* Ni2Ru3 [R-3m, rhombohedral]: r2SCAN meta-GGA ρ 11.17 g/cm^3, mean nearest-neighbour distance 2.575 Å, a 2.626 Å, unit cell dimension c 31.41 Å, average of the 12 shortest interatomic distances from the Ru site 2.608 Å